| compound | space group | method | plasma energy [eV] | rms Fermi velocity ⟨v_F²⟩^(1/2) [×10⁵ m/s] | ρ0λ product [×10⁻¹⁶ Ω m²] | lowest Drude plasma frequency [eV] | highest plasma frequency ωp in any direction [eV] | ρ × λ (best axis) [×10⁻¹⁶ Ω m²] |
|---|---|---|---|---|---|---|---|---|
| HgPdRh2O6 | Cmmm | r2SCAN | 2.43 | 2.46 | 22.6 | 1.45 | 3.19 | 13.2 |
| Ti2ScSb | Cmcm | r2SCAN | 2.38 | 2.20 | 20.8 | 2.10 | 2.64 | 16.7 |